Simulation summary

| crystal | case | theory | remark | segregation energy at the TiN fracture surface relative to substitutional solute in bulk Al₃Sc (negative if favourable) [eV] |
|---|---|---|---|---|
| Cu replacing Sc at the coincidence heterointerface of Al₃Sc(111) and the Ti-terminated (111) face of TiN | 1 solute per 0.87 nm², 1:4 surface unit cell match, twist angle 0°, TiN strain -3.4% and -3.4% | DFT (r2SCAN) | not checked against measurements; an idealized interface, with no sites tried inside the TiN; the conductor would break within itself first | 0.25 |